DFT results

crystal  symmetry  theory  result
MnFe₃  I4/mmm  r2SCAN meta-GGA  manganese 3d occupation number per atom 5.7; Mn 3d-band center vs. EF (occupied states) -2.94 eV; iron 3d occupation number per atom 6.8; Fe 3d-band center vs. EF (occupied states) -2.63 eV
K2NaRhCl6  P-3m1  r2SCAN+rVV10  mean atoms-in-molecules (AIM) charge on K 0.89 e; mean atoms-in-molecules (AIM) charge on Na 0.87 e; mean atoms-in-molecules (AIM) charge on Rh 0.99 e; mean atoms-in-molecules (AIM) charge on Cl -0.61 e
Cu₃Si  Cmmm  r2SCAN meta-GGA  mean atomic volume 11.7 Å^3/atom
C₂₆H₂₂N₄O₆  P-1  r2SCAN meta-GGA  r2SCAN-calculated gap in the absence of spin-orbit effects 1.75 eV
NH₄F  P6₃mc  r2SCAN+rVV10  main component Vzz of the EFG tensor at N -0.014 ×10²¹ V/m²; N quadrupolar asymmetry parameter ηQ 0.00; N quadrupolar coupling constant CQ (absolute value) 0.0069 MHz; highest zero-field quadrupole resonance frequency of the N nuclei 0.0052 MHz; main component Vzz of the EFG tensor at F -0.073 ×10²¹ V/m²; F quadrupolar asymmetry parameter ηQ 0.00
MnRu₅Al₆  Cmmm  r2SCAN meta-GGA  Mn 3d projected DOS at the Fermi level (states/eV per Mn atom) 0.30; Ru 4d projected DOS at the Fermi level (states/eV per Ru atom) 0.64; Al 3p projected DOS at the Fermi level (states/eV per Al atom) 0.16
Ba2ErRuO6  Fm-3m  r2SCAN meta-GGA  mean Ru spin magnetic moment including the spin polarization it induces 2.89 Bohr magnetons
Y₂CuSe  Cmcm  r2SCAN meta-GGA  C11 125 GPa; C12 31.9 GPa; C13 78.3 GPa; C22 140 GPa; C23 47.7 GPa; C33 118 GPa